DFT results

r²SCAN predicts that tetragonal Ti2Pt2GaBi (I-42d, No. 122) has a volume per atom of 19 Å³ per atom.
r²SCAN gives the 119Sn Mössbauer spectrum of tetragonal LaZnSnH (P4/nmm, No. 129) a Sn Mössbauer isomer shift with respect to CaSnO3 or SnO2 of 1.86 mm/s, an electric quadrupole splitting at the tin nucleus of -0.36 mm/s, a Sn-site Vzz of 4.35 ×10²¹ V/m² and a tin electric field gradient (EFG) asymmetry parameter of 0.00.
HSE gives trigonal Au4In3Sn2Sb (P3m1, No. 156) a theoretical band gap of 0.0 eV.
r²SCAN gives monoclinic Zr3In7 (C2/m, No. 12) a real part of the relative permittivity at 633 nm of 1.9 and an ε″(633 nm) of 26.
r²SCAN predicts that orthorhombic Pd4Sb (Cmmm, No. 65) has a Fermi-level DOS including spin-orbit effects of 0.45 per eV per atom.
r²SCAN gives rhombohedral CaSnS3 (R-3, No. 148) a CBM effective mass of 1.20 m0.
r²SCAN predicts that orthorhombic LaPdZn2In (Imm2, No. 44) has a La-site Vzz of 8.68 ×10²¹ V/m², a lanthanum electric field gradient (EFG) asymmetry parameter of 0.21, a magnitude of CQ(La) of 43.2 MHz, a highest-frequency La NQR line of 9.22 MHz, a Pd-site Vzz of -6.08 ×10²¹ V/m² and a palladium electric field gradient (EFG) asymmetry parameter of 0.20.
r²SCAN gives rhombohedral AuIn2S3Cl (R-3m, No. 166) an E_hull of 48 meV/atom, a cohesive energy of the solid of 3.33 eV/atom, a ρ_calc of 5.69 g/cc and a formation energy per atom including spin-orbit coupling of -0.703 eV/atom.
r2SCAN+rVV10 predicts that tetragonal Cu2GeTe4 (I-42m, No. 121) (remark: metallic, and in good metals electrons carry most of the heat) has a Pugh's ratio B/G of 3.74, a longitudinal speed of sound of 2.93 km s⁻¹, a shear wave velocity of 1.30 km s⁻¹, a Debye-averaged speed of sound of 1.47 km s⁻¹, a Debye characteristic temperature of 145 K and a minimum phonon thermal conductivity of 0.34 W/m-K.
r²SCAN gives YbPb (P4/mmm) an avg. Bader vol. (Yb) of 19.1 Å^3 and an avg. Bader vol. (Pb) of 37.6 Å^3.
r²SCAN predicts that orthorhombic Y6IrAg5 (Cmmm, No. 65) has a real part of the relative permittivity at 633 nm of -3.1 and an ε″(633 nm) of 8.3.
r²SCAN predicts that hexagonal BaPd2Cu3 (P6/mmm, No. 191) has a per-atom electron population of the occupied Ba(5p) states of 6.0, a Ba 5p-band center vs. EF (occupied states) of -13.23 eV, a per-atom electron population of the occupied Pd(4d) states of 9.6, a Pd 4d-band center vs. EF (occupied states) of -2.73 eV, a per-atom electron population of the occupied Cu(3d) states of 9.8 and a Cu 3d-band center vs. EF (occupied states) of -2.58 eV.
r2SCAN+rVV10 predicts that triclinic C17H17BrN2 (P-1, No. 2) has a shortest C–H bond length of 1.08 angstrom, a C–C nearest-neighbor distance of 1.38 angstrom, a shortest C–N bond length of 1.42 angstrom and a shortest C–Br bond length of 1.91 angstrom.
r2SCAN+U predicts that monoclinic Cs2RbPuBr6 (P21/c, No. 14) has a Cs-site Vzz of -2.55 ×10²¹ V/m², a cesium electric field gradient (EFG) asymmetry parameter of 0.29, a magnitude of CQ(Cs) of 0.212 MHz, a highest-frequency Cs NQR line of 0.045 MHz, a Rb-site Vzz of 0.94 ×10²¹ V/m² and a rubidium electric field gradient (EFG) asymmetry parameter of 0.12.
r2SCAN+U gives TiMoF6 (C2/m) an antiferromagnetic transition temperature of 74 K, a mean-field transition temperature TMF of 109 K, a Curie-Weiss temperature θCW of -56 K, a magnon bandwidth of 54 meV, a spin-wave velocity along the fastest direction of 7.4 km s⁻¹ and a lowest magnon velocity of 4.0 km s⁻¹.
HSE predicts that cubic La17Al4Si9N33 (F-43m, No. 216) has a theoretical band gap of 2.7 eV.
HSE predicts that C8H6BrCl3O (P-1) has a theoretical band gap of 4.7 eV.
r²SCAN gives triclinic AgAu2Al2 (P-1, No. 2) an avg. Bader vol. (Ag) of 19.0 Å^3, an avg. Bader vol. (Au) of 24.7 Å^3 and an avg. Bader vol. (Al) of 8.1 Å^3.
r²SCAN predicts that cubic K4IrH6 (Im-3m, No. 229) has an imaginary part of the interband dielectric function at 0.5 eV of 6.2, an imaginary part of the interband dielectric function at 0.75 eV of 4.1, an imaginary part of the interband dielectric function at 1 eV of 1.6, an imaginary part of the interband dielectric function at 1.25 eV of 0.82, an imaginary part of the interband dielectric function at 1.5 eV of 0.55 and an imaginary part of the interband dielectric function at 2 eV of 0.43.
r²SCAN predicts that the 119Sn Mössbauer spectrum of cubic PdPtAgSn (F-43m, No. 216) has a Sn Mössbauer isomer shift with respect to CaSnO3 or SnO2 of 1.39 mm/s and an electric quadrupole splitting at the tin nucleus of 0.00 mm/s.
r²SCAN gives orthorhombic ZrCo2SiC (Cmcm, No. 63) an avg. Bader vol. (Zr) of 12.6 Å^3, an avg. Bader vol. (Co) of 11.7 Å^3, an avg. Bader vol. (Si) of 12.6 Å^3 and an avg. Bader vol. (C) of 11.5 Å^3.
r2SCAN+U shifted to the HSE06 gap gives FeInVF6 (C2) a theoretical onset energy in excess of the band gap Eg of 0.33 eV, an optical absorption edge at 10 μm⁻¹ (direct transitions only) of 5.32 eV, an α at 589 nm (direct transitions only) of 0.00 per μm and an ideal solar cell efficiency for a 0.5 μm thick absorber with direct absorption only of 3.6 %.
r2SCAN+U+rVV10 gives rhombohedral K2LiNiBr6 (R-3m, No. 166) a volume per atom of 27 Å³ per atom.
r²SCAN gives L12 LuPt3 (Pm-3m, No. 221) an avg. Bader vol. (Lu) of 11.8 Å^3 and an avg. Bader vol. (Pt) of 18.2 Å^3.